DFT results

We ran r2SCAN on AlIr2O6 [P321] and found that its modulus of rigidity (G) is 129 GPa and its Young's modulus E is 332 GPa. When SrGeN [P4/nmm] is calculated with r2SCAN, the enthalpy of formation is -0.7 eV/atom. When NiTaO4 [I41md] is calculated with r2SCAN, the compression modulus is 203 GPa. When the (210) Co2GeP surface [P21/c] (no spin) is calculated with r2SCAN, the specific surface energy is 1.8 J/m². We ran the RPA on formation and cohesion (on r2SCAN's orbitals) on Ga2AlAsS3 [Cm] and found that its RPA energy of formation ΔE_f is -0.85 eV/atom and its E_coh (RPA) is 3.66 eV/atom. We ran G0W0@r2SCAN on calcium plumbate (Ca2PbO4) [Pbam] and found that its minimum direct gap from r²SCAN-based G₀W₀ is 3.32 eV and its difference between the direct and fundamental band gaps (G0W0 from r2SCAN) is 0.19 eV. We ran r2SCAN on K2MgH4 [I4/mmm] and found that its average H2 desorption energy for complete release is 1.23 eV per molecule and its theoretical weight loss on complete H2 release is 3.78 %. When ThSiTe [I4/mmm] is calculated with r2SCAN+rVV10, the computed bandgap is 0.0 eV.